Calculated properties

orthorhombic Cu3O4Si in Cccm, No. 66 | r2SCAN+U+rVV10 | enthalpy of formation: -1.50 eV atom⁻¹